First-principles data

[r2SCAN] Be(N3)Br in C2/c: electronic permittivity = 2.98
[r2SCAN] KSb(BO3)2 in P-3: formation energy = -2.2 eV per atom
[r2SCAN] RhRuLaP₂ in #119: density = 7.51 g/cm³, energy above competing phases = 5 meV/atom, cohesive energy = 5.68 eV/atom, states at Fermi level = 0.35 per eV per atom
[r2SCAN] Mg₅Sb₂Te₂ in #164: electron effective mass = 0.30 electron masses
[PBE] wurtz-stannite CdLi₂GeO₄: formation energy = -1.8 eV per atom
[optB86b-vdW] GaTeI in #58: density = 5.20 g/cm³, energy above competing phases = -23 meV/atom; vs experimental value: GaTeI (phase not stated): density = 4.75 g/cm³
[PBE] L12 Fe₃Ge: lowest plasma frequency of any direction = 3.63 eV, highest plasma frequency of any direction = 3.63 eV, root-mean-square Fermi velocity = 2.93 10⁵ m/s, resistivity times mean free path = 11.7 10⁻¹⁶ Ω m², resistivity times mean free path, along the best axis = 11.7 10⁻¹⁶ Ω m², resistivity times mean free path, along the worst axis = 11.7 10⁻¹⁶ Ω m²
[r2SCAN+rVV10] MgAgF₃ in #148: computed band gap = 2.4 eV
[r2SCAN+rVV10] rubidium germanium bromide in #161: lowest optical vibration at Γ = -19 cm⁻¹, highest vibration at Γ, with the longitudinal shift = 204 cm⁻¹
[r2SCAN] Pd₄Li₅ in #164: formation energy = -0.4 eV per atom
[r2SCAN+rVV10] Cs2SiOS2 in C2/m: highest vibration at Γ, without the longitudinal shift = 808 cm⁻¹, strongest Raman line between 120 and 400 cm⁻¹ = 365 cm⁻¹, scattering efficiency of the strongest Raman line between 120 and 400 cm⁻¹ = 86.8 10⁻⁹ per cm and steradian, scattering efficiency of all the Raman lines between 120 and 400 cm⁻¹, longitudinal ones aside = 214.7 10⁻⁹ per cm and steradian, share of the strongest Raman line between 120 and 400 cm⁻¹ in the spectrum's area = 30 %
[r2SCAN] NbPt3 in Pmmn: density = 18.00 g/cm³, energy above competing phases = -77 meV/atom, cohesive energy = 6.59 eV/atom, states at Fermi level = 0.56 per eV per atom